DFT results

r2SCAN+D3(BJ) run on triclinic ordered InSe0.75S0.25 (space group P1) finished: mean bond length at the S site for 3-fold coordination = 2.567 Å
r2SCAN run on CuSr2Ba, film with its surfaces parallel to the (11-20) planes, thickness ≈ 9 Å, indices referred to the ordered cell, K substituted for the outermost Ba finished: work function Φ = 2.41 eV
rMS-RPBEl run on Ti8N4O (space group P-4m2), Cl substituting for N (site 2 of 3), 1 in 8 (remark: doubtful: it includes the strain energy of another functional's geometry) finished: ΔE_sub = 4.32 eV
r2SCAN run on orthorhombic Pd4Pt2Cu2Fe (space group Imm2) finished: mean bond length at the Cu site for 12-fold coordination = 2.702 Å
vdW-DF-cx run on tetragonal InAuBa2O4 (space group P4/mmm), neutral indium antisite on the gold site, supercell size: 32 atoms, reference: pure elements (remark: doubtful: it includes the strain energy of another functional's geometry) finished: E_f = 0.61 eV
HISS run on orthorhombic In3NP2 (110) surface (space group Cmc2_1), 11.5-Å-thick slab finished: EA = 4.06 eV
r2SCAN run on chalcopyrite ZnSnAs2 (space group I-42d), Nb substituting for Sn, 1 in 8 finished: net magnetic moment of the simulation cell (spin only) = 0.999 Bohr magnetons, largest on-site spin moment = 0.682 Bohr magnetons
HSE06 run on tetragonal Al5Ga2Sb7 (space group I-4m2), neutral vacancy on the antimony sublattice (site 1 of 4), supercell size: 28 atoms, reference: pure elements (remark: doubtful: it includes the strain energy of another functional's geometry) finished: E_f = 3.32 eV